Calculated properties

| crystal | symmetry | method | result |
|---|---|---|---|
| Ag3NpCl8 | R-3m, #166 | r2SCAN+rVV10 | electric field gradient V_zz at Ag -4.37 ×10²¹ V/m²; asymmetry parameter of the electric field gradient at Ag 0.43 |
| SrO2 | Pnma, #62 | DFT (r2SCAN) | oxygen 2p occupation number per atom 4.7; VBM-referenced center of mass of the occupied O 2p partial DOS -3.03 eV |
| Rh3InSnS2 | R-3m, #166 | DFT (r2SCAN) | DOS at E_F with SOC 0.18 per eV per atom |
| VWRu2 | P4/mmm | DFT (r2SCAN) | vanadium 3d occupation number per atom 3.8; V 3d-band center vs. E_F (occupied states) -3.11 eV; tungsten 5d occupation number per atom 4.8; W 5d-band center vs. E_F (occupied states) -2.92 eV; ruthenium 4d occupation number per atom 7.3; Ru 4d-band center vs. E_F (occupied states) -3.31 eV |